Calculated properties

Tl2InBr3 (#65) by PET-MAD-S 1.6 (machine-learned potential) => bulk modulus 20 GPa
wurtzite boron nitride by PET-OMAD-S (machine-learned potential) => bulk modulus 365 GPa; vs measured: bulk modulus 375 GPa (wurtzite)
scandium aluminate (#161) by MACE-MPA-0 (machine-learned potential) => bulk modulus 180 GPa; vs measured: ScAlO3 (GdFeO3-type perovskite, Pnma): bulk modulus 218 GPa (isothermal, from high-pressure compression)
Sc2SeTe2 (R3m) by LDA => bulk modulus 36 GPa